tetragonal cobalt selenide (CoSe) (space group P4_2/mmc) by MS0 → DOS within ~0.2 eV of EF 0.800 states/eV per atom, ⟨vF⟩ 3.299 10⁵ m/s
tetragonal Ta-Cu-Al compound TaCu2Al5 (space group I4/mmm) by AM05 → DOS within ~0.2 eV of EF 0.383 states/eV per atom
trigonal cadmium tin sulfide (CdSnS) (space group P3m1) by DFT-LDA → DOS within ~0.2 eV of EF 0.326 states/eV per atom, ⟨vF⟩ 7.272 10⁵ m/s
W4NbMo5 (space group P4/mmm), on the lattice of Ta4NbMo5 by TPSS (remark: doubtful) → DOS within ~0.2 eV of EF 0.603 states/eV per atom
Mn5CoNi (space group R3m), +2% biaxial strain in the (0001) plane, other dimensions held by GGA-PBEsol → DOS within ~0.2 eV of EF 1.508 states/eV per atom, elastic strain energy 17.55 meV atom⁻¹, mean biaxial stress (tension positive) 12.87 GPa
monoclinic lanthanum hafnium nitride (LaHf5N4) (space group C2/m) by TM → DOS within ~0.2 eV of EF 0.394 states/eV per atom
hexagonal barium gold phosphide (BaAuP) (space group P-6m2), uniaxial strain ∥ [0001]: +1.5% by LDA (VWN) → DOS within ~0.2 eV of EF 0.178 states/eV per atom
tetragonal scandium iridium palladium boride (ScIrPdB2) (space group I-4m2) by DFT-LDA → DOS within ~0.2 eV of EF 0.320 states/eV per atom
tetragonal platinum gallium arsenide (Pt5GaAs) (space group P4/mmm), shear strain of +3% between the [100] and [001] directions by r2SCAN-L → DOS within ~0.2 eV of EF 0.169 states/eV per atom
tetragonal Mo-Nb compound MoNb9 (space group P4/mmm) by BEEF-vdW → DOS within ~0.2 eV of EF 1.397 states/eV per atom
tetragonal yttrium chromium germanide (YCr2Ge2) (space group I4/mmm), under an applied pressure of 7.5 GPa by GGA-PBEsol → DOS within ~0.2 eV of EF 0.477 states/eV per atom, maximum spin magnetic moment on a single atom 1.768 μB
tetragonal U3Si by r2SCAN+SOC → DOS within ~0.2 eV of EF 1.970 states/eV per atom, relative total energy (Pm-3m phase taken as zero) -30.48 meV atom⁻¹
Au3AgIn3Sb2 (space group I-4m2), -1% biaxial strain in the (110) plane by MGGAC → DOS within ~0.2 eV of EF 0.267 states/eV per atom
Fe6AlGe (space group P-6m2), spins ferromagnetic by WC → DOS within ~0.2 eV of EF 0.770 states/eV per atom, electron spin polarization in an energy window around EF -8.24 %, maximum spin magnetic moment on a single atom 2.066 μB
orthorhombic aluminum tantalum carbide (Al2TaC2) (space group Immm), under an applied pressure of 3 GPa by DFT-LDA → DOS within ~0.2 eV of EF 0.426 states/eV per atom
WCrOs (space group Imma) by r²SCAN → DOS within ~0.2 eV of EF 0.830 states/eV per atom